Computed values

## polar Pca2₁ phase of ZrO$_{2}$ with 3.12 cat.% Sc and Cl on 1.56% of anion sites, zero stress, single Zr$_{31}$ScO$_{63}$Cl SQS, single domain, axis 1 ∥ long axis, axis 3 ∥ P (fluorite reference)
LDA results
remark: not checked against measurements
piezoelectric constant e33: -1.84 C/m²
piezoelectric constant e31: -1.28 C/m²
piezoelectric constant e32: -1.76 C/m²
piezoelectric constant e15: -0.22 C/m²
piezoelectric constant e24: 0.74 C/m²

## non-crystalline In–Ga–Zn oxide with [In]:[Ga]:[Zn] = 2:1:1, O atom (bonded to 1 In, 1 Ga and 2 Zn; 3.73 Å from the defect) at interstitial H (charge -1; as a hydroxyl; nearest metals Ga at 2.4 Å, In at 2.7 Å, In at 2.9 Å, Zn at 2.9 Å and In at 3.1 Å)
r²SCAN results
remark: such values missed their lab check; a learned potential made the glass; the structure isn't a minimum in HSE06; it may ionize in a larger cell; metals trap two of the electrons, and in HSE06 such forms are almost never as stable as charge +1; includes a lasting rearrangement of the glass
quadrupole coupling C_Q of ¹⁷O: 2.82 MHz
field-gradient asymmetry η: 0.74

## the 180° domain wall on (10-10) in wurtzite SiC, the zigzag inversion boundary IDB*, at -2% biaxial strain across the polar axis
r²SCAN+rVV10 results
remark: not checked against measurements; small changes of the gap are unreliable
theoretical band gap (of a single domain, on the supercell's k-mesh): 2.43 eV
theoretical band gap (with the walls, on the supercell's k-mesh): 2.53 eV
valence band edge relative to a single domain's: -0.03 eV
conduction band edge relative to a single domain's: 0.07 eV

## step TiBr$_{2}$* + H* → TiBr* + HBr* on the Si-terminated (111) facet of the C54 phase of TiSi$_{2}$
r²SCAN+rVV10//rev-vdW-DF2 results
remark: the same calculation in rev-vdW-DF2 missed its lab check
activation barrier from the separately adsorbed reactants: 1.49 eV

## hexafluoroacetylacetone (enol) adsorbed on hydroxylated α-Al2O3(0001), with 15.3 bridging OH per nm², undissociated, 0.73 molecules/nm²
rev-vdW-DF2//r²SCAN+rVV10 results
remark: not checked against measurements; at best metastable, as a reacted form is lower in r2SCAN+rVV10
adsorption energy (negative if bound): -0.69 eV

## BH$_{2}$ adsorbed on the Ru(10$\bar{1}$1) surface
optB88-vdW//rev-vdW-DF2 results
remark: the same calculation in rev-vdW-DF2 missed its lab check
formation energy (against BH3(g) and H2(g)): -2.45 eV

## Si(100)-(2×1) with one H on each dimer atom and adsorbed B$_{2}$H$_{6}$, undissociated, 0.85 molecules/nm²
RPBE-D3//r²SCAN+rVV10 results
remark: not checked against measurements
adsorption energy (negative if bound): -0.19 eV

## gaseous ZnEt(CF3), name: ethyl(trifluoromethyl)zinc
binary-encounter-Bethe (BEB) theory on Hartree-Fock orbitals with an ωB97M-V threshold results
remark: not checked against measurements
total electron-impact ionization cross section at 10 eV: 0.00843 Å²
total electron-impact ionization cross section at 12 eV: 0.261 Å²
total electron-impact ionization cross section at 15 eV: 0.894 Å²
total electron-impact ionization cross section at 20 eV: 2.74 Å²
total electron-impact ionization cross section at 30 eV: 6.43 Å²
total electron-impact ionization cross section at 50 eV: 10.2 Å²

## bare Cu(111), reaction Ru(tmm)(CO)3 → Ru(tmm)(CO)2* + CO* (Ru(tmm)(CO)3 = tricarbonyl(trimethylenemethane)ruthenium) at a full inhibitor layer of ethanethiol (bound by EtSH → C2H5S* + ½ H2; 6.1 per nm²), less one molecule per cell,, 1.48 nm² cell
r²SCAN+rVV10 results
remark: not checked against measurements; a surface atom is drawn up, over an unknown barrier; from a constrained structure, not a true saddle
transition-state energy (relative to the separated reactants): 0.91 eV
activation barrier (from the adsorbed state): 1.44 eV
shift of the transition-state energy by the inhibitor (inhibited less uninhibited surface, each at its best site): 1.67 eV

## amorphous MoO$_{3}$, OH coverage 4.1 nm⁻² (native MoOx model), reaction O-H* + Ru(tmm)(CO)3 → O-Ru(CO)3(tmm·H)* (Ru(tmm)(CO)3 = tricarbonyl(trimethylenemethane)ruthenium) at a full inhibitor layer of 3-hexyne (bound by hexyne + H* → C6H11*; 2.7 per nm²), 1.46 nm² slab cell, gas phase at 10 Pa
transition-state theory on rev-vdW-DF2//r²SCAN+rVV10 results
remark: not checked against measurements; a structure isn't fully relaxed; from a constrained structure, not a true saddle; one patch of a glass that a learned potential made; with estimated vibrations
log10 of the rate constant of the reaction from the adsorbed state in s⁻¹ (250 °C): -6.5

## gas-phase reaction CH3CHCO → CH2CHCO + H
a collision-limit estimate on PBE0-D3(BJ) with Lindemann falloff results
remark: not checked against measurements
log10 of an upper bound on the rate constant in s⁻¹ (300 °C, in 100 Pa of N2): -16.1

## the aqueous cleavage of the Si-N bond of Si(NHSiH3)(NH2)2-NH2 (a cluster model of silicon nitride) by water, 3 further explicit waters, in pure water, associative path
PBE0-D3(BJ)/SMD//B3LYP-D4 results
remark: this method missed its lab check; in ωB97M-V/SMD it lies below a neighboring minimum, so is no barrier from that side
Gibbs energy of the third transition state relative to the separated reactants (H transfer, 25 °C): -5.8 kJ/mol

## In$_{2}$O$_{3}$ in the amorphous state, In atom (bonded to 6 O; to 7 O without the defect; 3.52 Å from the defect) at an O vacancy (charge +2; the missing O was bonded to 3 In; nearest metals In at 2.1 Å, In at 2.5 Å, In at 3.3 Å, In at 3.4 Å and In at 3.5 Å)
r²SCAN results
remark: not checked against measurements; a learned potential made the glass; includes a lasting rearrangement of the glass; without the cell's charged background, about 0.2 eV higher per unit of positive charge; with the core hole its sign may differ
initial-state In 1s binding-energy shift (relative to its element's mean in the defect-free film): 0.23 eV
initial-state In 1s binding-energy shift (relative to the same atom without the defect): 0.22 eV

## the aqueous equilibrium [Ce(H2O)9]⁴⁺ + C2H4NO2⁻ ⇌ [Ce(C2H5NO2)(OH)(H2O)5]³⁺ + 3 H2O, ligand, in any protonation state: glycinate
r²SCAN-D4/SMD//B3LYP-D4 with 12 explicit outer waters results
remark: the same calculation in ωB97M-V/SMD missed its lab check; the method's mean absolute error on like measurements is 1.9 log units
log10 of the binding constant at 25 °C: 12.0

## hydrogenated amorphous silicon carbide (SiC:H) with 42% H (modelled as Si40C44H60), one Kr atom, at one cell's lowest site, centred 2.27 Å from the nearest atom of the undisturbed glass, closest contact Kr to H 2.40 Å
r²SCAN on r²SCAN+rVV10 geometries results
remark: not checked against measurements; the glass is a bond-switching model
solution energy (from the free gas, negative if bound): 0.51 eV

## 180° domain wall parallel to (31$\bar{4}$0) in BN (wurtzite, P6_3mc), IDB*-type boundary kinked every 3½ cells, advancing by displacement of its kinks, biaxially strained by -4% in the plane normal to the polar axis
r²SCAN+rVV10 results
remark: not checked against measurements; the path didn't fully converge
barrier for the whole wall to move one step: 509.2 mJ/m²
field that removes the barrier for the whole wall to move at 0 K: 66 MV/cm

## monoclinic HfO$_{2}$, mercury replacing hafnium (HgHf), net spin moment: 1 μB for charge +1, 0 μB for charge 0
DD-r²SCAN results
remark: the host also self-traps holes; such values missed their lab check
vertical emission energy if radiative (hole capture at charge 0): 0.54 eV
vertical photoionization energy (hole release from charge +1): 2.74 eV

## 180° domain wall parallel to (10$\bar{1}$0) in GaN (wurtzite, P6_3mc), IDB* zigzag inversion domain boundary, +3% biaxial strain perpendicular to the c axis
r²SCAN results
remark: not checked against measurements
wall energy: 269.6 mJ/m²
barrier for the whole wall to move one step: 444.3 mJ/m²
change in polarization across the wall: 246.3 μC/cm²

## the gas-phase dissociative ionization e⁻ + CuCl(CNMe) → Cu(CNMe) + Cl⁺ + 2 e⁻, CNMe: methyl isocyanide
B2GP-PLYP-D3(BJ)//ωB97X-D3(BJ) results
remark: not checked against measurements
thermochemical threshold energy at 0 K: 18.17 eV

## Si$_{3}$N$_{4}$/Si(001), Si atom (bonded to 1 O at 1.61 Å and 3 N at 1.67 to 1.77 Å; bonded to the added O; 1.7 Å into the amorphous Si3N4 from the interface) at an N dangling bond (backed by two Si) with O in place of the N (charge 0; 0.6 Å into the amorphous Si3N4 from the interface) in a stack
HSE06 results
remark: one small model of the interface
intrinsic-atomic-orbital (IAO) charge of Si (ground state): 1.53 e

## α-cristobalite SiO2(101) with 4.9 single silanols per nm², C atom (in C10H10ClHf; bonded to H, 2 C and Hf; one of 10 alike) of the adsorbed product of the step O-H* + HfCp2Cl2 → O-Hf(C5H5)2Cl* + HCl, coverage 0.61 per nm²
r²SCAN on r²SCAN+rVV10 geometries results
remark: the product may have lower forms
Bader charge of C (ground state): -0.22 e
Bader charge of C (with the core hole, counting its charge): -1.29 e
adsorbate's gain of Bader electrons with the core hole (which overstates the charge transfer): 0.10
range of the initial-state C 1s shifts over the like atoms (highest less lowest): 0.36 eV

## fragmentation of adsorbed SiCl$_{2}$N(CH$_{3}$)$_{2}$ into N(CH$_{3}$)$_{2}$ and SiCl$_{2}$ adspecies on Si-terminated TaSi$_{2}$(10$\bar{1}$2)
rev-vdW-DF2 results
remark: not checked against measurements
reaction energy (each species adsorbed separately): 0.30 eV

## 2×1-reconstructed Si(001) with unrebonded SB steps, otherwise H-terminated, reaction Br* + H* → HBr(g) (recombinative desorption) at two neighbouring atoms of a step's edge (Ge-Br and Ge-H), 4.73 nm² simulation cell
HSE06-D3(BJ)//r²SCAN+rVV10 results
remark: not checked against measurements; a state with two lone dangling bonds may have a lower, spin-polarized form; its electronic state is in doubt
reaction energy (to the separated products): 2.64 eV
desorption energy of the gaseous product: 0.23 eV

## reaction hfac* + O* → CF3C(O)CC(CF3)O* + OH* on Ir(111), hfac: hexafluoroacetylacetonate
harmonic transition-state theory on optB88-vdW//rev-vdW-DF2 results
remark: the same calculation in rev-vdW-DF2 missed its lab check on barriers
log10 of the forward rate constant in s⁻¹ (200 °C, per site at unit coverages): 2.4
log10 of the forward rate constant in s⁻¹ (300 °C, per site at unit coverages): 4.3
log10 of the forward rate constant in s⁻¹ (400 °C, per site at unit coverages): 5.7
log10 of the backward rate constant in s⁻¹ (300 °C, per site at unit coverages): 4.9